Simulation summary

ωB97M-V//ωB97X-D3(BJ) predicts that the gas-phase dissociative ionization e⁻ + Mo(CO)5(NMe3) → Mo(CO)4(NMe3) + CO⁺ + 2 e⁻ (remark: not checked against measurements) has a thermodynamic energy threshold E_thr at 0 K of 15.63 eV.